Computed values

DFT (PBEsol) predicts that Sn2InFe3 in P6/mmm (remark: not the ground state) has a net magnetic moment of 0.86 μB per atom.

SCAN+rVV10 predicts that Cr2SbTe6 in P-31m has a net magnetic moment of 0.54 μB per atom.

rSCAN predicts that GaCoGe in P4/nmm (+2.4% biaxial strain in the (001) plane, other dimensions held) has a net magnetic moment of 0.23 μB per atom.

DFT (PBEsol) gives TiCsI3 in P63/mmc (+1% biaxial strain in the (10-10) plane) a net magnetic moment of 0.28 μB per atom.

SCAN gives Ti2FeCo in P4/mmm a net magnetic moment of 0.25 μB per atom.

HSE06 hybrid DFT predicts that Pd2FeSe2 in Ibam has a net magnetic moment of 0.46 μB per atom.

r2SCAN meta-GGA predicts that Fe5Si7 in I4mm (-3% biaxial strain in the (001) plane, other dimensions held) has a net magnetic moment of 0.42 μB per atom.

DFT (PBEsol) gives Al2CuCo2IrMn2 in P-4m2 (P-4m2 order with 67% unlike pairs) a net magnetic moment of 1.02 μB per atom.

r2SCAN meta-GGA gives AgNiB2F8 in P-3m1 (on the lattice of PdAgB2F8) a net magnetic moment of 0.11 μB per atom.

r2SCAN+D3(BJ) gives C8H5NiS5 in P21 a net magnetic moment of 0.05 μB per atom.

HSEsol predicts that Ti5Co in P4/mmm has a net magnetic moment of 0.05 μB per atom.

DFT (PBEsol) gives CrFe3N4 in Pc a net magnetic moment of 0.10 μB per atom.

r2SCAN+rVV10 predicts that hexagonal CsNiF3 in P63/mmc (spins ferromagnetic) has a net magnetic moment of 0.40 μB per atom. As measured, CsNiF3 (phase not stated) has a saturation moment per atom of 0.12 μB (4.2 K, not the form ordering near 2.7 K).

r2SCAN meta-GGA gives Ti2RuO6 in P312 (+1.5% biaxial strain in the (0001) plane, other dimensions held) a net magnetic moment of 0.22 μB per atom.

DFT (PBEsol) predicts that Bi2GdO4Cl in P4/mmm (-2% biaxial strain in the (001) plane) has a net magnetic moment of 0.88 μB per atom.

r2SCAN meta-GGA predicts that MnSrNa2P2O8 in P-3m1 (on the lattice of Na2BaMnP2O8) has a net magnetic moment of 0.36 μB per atom.